Computed values

| Formula | Space group | Method | Result |
|---|---|---|---|
| A-site-ordered perovskite Cu₃Mn₄O₁₂Yb | - | r2SCAN+U | Mn quadrupolar coupling magnitude 10.3 MHz; highest Mn NQR frequency 3.07 MHz; zz component of the O electric-field-gradient tensor in its principal axis system -8.23 ×10²¹ V/m²; electric field gradient asymmetry η at the oxygen nucleus 0.84; O quadrupolar coupling magnitude 5.10 MHz; highest O NQR frequency 1.38 MHz |
| HfMgO₆W | P4₂nm | DFT (r2SCAN) | 5d-projected electron count per Hf site in the occupied bands 1.6; occupied Hf 5d band centre relative to the VBM -3.65 eV; 5d-projected electron count per W site in the occupied bands 3.0; occupied W 5d band centre relative to the VBM -4.69 eV; 2p-projected electron count per O site in the occupied bands 5.0; occupied O 2p band centre relative to the VBM -2.67 eV |
| Sc2ZrIn3 | P4/mmm | DFT (r2SCAN) | zz component of the Sc electric-field-gradient tensor in its principal axis system 1.11 ×10²¹ V/m²; electric field gradient asymmetry η at the scandium nucleus 0.00; Sc quadrupolar coupling magnitude 5.90 MHz; highest Sc NQR frequency 1.26 MHz; zz component of the Zr electric-field-gradient tensor in its principal axis system 5.06 ×10²¹ V/m²; electric field gradient asymmetry η at the zirconium nucleus 0.00 |
| AlPt₄Sn₃Y₂ | P-4m2 | DFT (r2SCAN) | worst-axis resistivity scaling figure of merit ρ0 × λ 22.0 ×10⁻¹⁶ Ω m² |